At the HSE06 ΔSCF on r²SCAN+rVV10 geometries level, an O atom (bonded to 3 Ga of the surface) of reacted O3 (split into O2 (on As and Ga) and O (on Ga)) on pristine GaAs(110) (coverage 0.74 per nm²) (remark: its lab check passed, but had no case like this; other products may be lower) shows a binding energy Eb of the oxygen 1s level with respect to the vacuum level of the surface without adsorbates (calibrated to one measured line) of 535.40 eV.

At the rev-vdW-DF2//r²SCAN+rVV10 level, the reaction HfI4 → HfI3* + I* on a-Ta₂O₅ with a surface OH coverage of 4.7 per nm² (1.27 nm² cell) (remark: not checked against measurements; one patch of a glass that a learned potential made; the slab has a lower form) shows a ΔE, separated reactants → adsorbed products, annealed surface of -1.70 eV.

At the PBEsol ΔSCF on HSE06 geometries level, an O atom (bonded to 3 In at 2.05 to 2.25 Å and 1 Hf at 2.26 Å; 0.7 Å into the amorphous In3GaZn2O8 from the interface) in a stack of amorphous HfO₂/amorphous In₃GaZn₂O₈ heterostructure (remark: atoms' shifts narrowly missed their lab check; one small model of the interface) shows a ΔEB(O 1s) referenced to the average line position inside the a-In₃GaZn₂O₈ layer of 0.04 eV, an O 1s binding-energy shift in the initial-state approximation, referenced to the mean line inside the amorphous In₃GaZn₂O₈ layer of 0.12 eV and a final-state (relaxation) component of the O 1s chemical shift referenced to the mean peak position inside the amorphous In₃GaZn₂O₈ of -0.08 eV.

At the rev-vdW-DF2 level, SiFI* → SiF* + I* on C49 TiSi₂(021) (Si-terminated, a < c < b setting) (remark: the saddle has no imaginary mode on a rigid slab; the surface itself rearranges; the barrier may be too low, as DFT didn't follow the whole path) shows a silicon-iodine distance in the activated complex (bond being broken) of 2.93 Å, a net adsorbate charge at the transition state from Bader analysis of -0.50 e and a ZPVE correction to the forward barrier height of -0.02 eV.